Computed values

Crystal  Symmetry  System  Method  Mean density of states in a window of roughly ±0.4 eV centred on E<sub>F</sub> [states/eV per atom]
ruthenium iridium oxide (RuIrO<sub>4</sub>)  Cmmm, #65  neutral oxygen vacancy (V<sub>O</sub>) (next to 2 Ir and 1 Ru), 24-atom cell  r2SCAN  0.502